intermetallic YTaGa in P4/nmm, no. 129, in the ScTaGa lattice | r²SCAN | N(E) within ~0.2 eV of E_F 0.629 states/eV per atom | Drude plasma energy ħω_p averaged over directions 3.832 eV | intraband plasma frequency ω_p (E ∥ ab) 4.449 eV | ħω_p,c 2.112 eV | ⟨ρλ⟩ (orientational average) 16.76 10⁻¹⁶ Ω m² | in-plane ρλ product 12.81 10⁻¹⁶ Ω m²
fluorite-type PtSn2 in Fm-3m, no. 225 | SCAN | N(E) within ~0.2 eV of E_F 0.289 states/eV per atom | ⟨v_F⟩ 9.209 10⁵ m/s
magnesium lead tin telluride (MgPbSn2Te4) in P2/m, no. 10 | GGA-PBEsol | ΔH_f -0.42 eV per atom
magnesium copper silicide (Mg2Cu3Si) in R-3m, no. 166 | HISS | N(E) within ~0.2 eV of E_F 0.220 states/eV per atom
strontium bismuth oxide (Sr3Bi2O8) in R-3m, no. 166 | r²SCAN | crystallographic density D_x 6.120 g/cm^3 | avg. NN distance r_NN 2.086 Å | a-axis length 6.104 Å | length of lattice vector c 20.41 Å | Bi-site bond length averaged over the 4 nearest neighbours 1.986 Å
ordered Cd0.8Hg0.2S in R3m, no. 160 | r²SCAN | frequency of the lowest Γ-point optical mode (negative values denote imaginary frequencies) 21.68 1/cm | directionally averaged lattice thermal conductivity κ_L at 300 K 2.893 W/m·K | basal-plane (⊥ c) lattice thermal conductivity at T = 300 K 3.589 W/m·K | directionally averaged lattice thermal conductivity at 300 K without isotope scattering 2.970 W/m·K
barium indium antimonide (BaInSb) in P3m1, no. 156 | rSCAN | atomic volume 36.7 Å3/atom
CuAg3Si2Se6 in P1, no. 1 | r²SCAN | calculated lowest direct bandgap 1.060 eV